DFT results

* As2CaFe2O10 (C2/m): r2SCAN+U mean Bader charge (Ca) 1.69 e, mean Bader charge (Fe) 2.00 e, mean Bader charge (As) 2.82 e, mean Bader charge (O) -1.13 e
* B2GaTi2 (Cmmm): r2SCAN mean Bader charge (Ti) 1.36 e, mean Bader charge (Ga) -0.61 e, mean Bader charge (B) -1.05 e
* AsNiO4Tl (R-3): r2SCAN+U mean Bader charge (Tl) 0.80 e, mean Bader charge (Ni) 1.39 e, mean Bader charge (As) 2.77 e, mean Bader charge (O) -1.24 e
* Cu3GaSr3 (C2/m): r2SCAN mean Bader charge (Sr) 1.25 e, mean Bader charge (Cu) -1.02 e, mean Bader charge (Ga) -0.69 e
* U2Ir3Si5 (Ibam): r2SCAN mean Bader charge (U) 1.65 e, mean Bader charge (Ir) -1.92 e, mean Bader charge (Si) 0.49 e
* La3Ag4Sn2 (C2/m): r2SCAN mean Bader charge (La) 1.54 e, mean Bader charge (Ag) -0.69 e, mean Bader charge (Sn) -0.92 e
* Na2Ca3PbO6 (C2/m): r2SCAN mean Bader charge (Na) 0.86 e, mean Bader charge (Ca) 1.54 e, mean Bader charge (Pb) 1.95 e, mean Bader charge (O) -1.38 e
* Np3Rb4SbTe8 (R-3m): r2SCAN+rVV10 mean Bader charge (Rb) 0.78 e, mean Bader charge (Np) 1.68 e, mean Bader charge (Sb) 0.75 e, mean Bader charge (Te) -1.11 e
* Ag2Se2Sr (P-3m1): r2SCAN+rVV10 mean Bader charge (Ag) 0.28 e, mean Bader charge (Sr) 1.49 e, mean Bader charge (Se) -1.02 e
* ScMgCu4 (F-43m): r2SCAN mean Bader charge (Sc) 1.51 e, mean Bader charge (Mg) 1.54 e, mean Bader charge (Cu) -0.76 e
* C12H36AlCl3O6S6 (R-3): r2SCAN+rVV10 mean Bader charge (Al) 2.61 e, mean Bader charge (H) 0.11 e, mean Bader charge (C) -0.23 e, mean Bader charge (O) -1.41 e, mean Bader charge (S) 1.21 e, mean Bader charge (Cl) -0.81 e
* GdNi2 (Fd-3m): r2SCAN mean Bader charge (Gd) 1.28 e, mean Bader charge (Ni) -0.64 e